Formula & Symmetry & Theory & E_f [eV/atom] \\
\hline
Ba4GeP & No. 123 & r2SCAN meta-GGA & -0.8 \\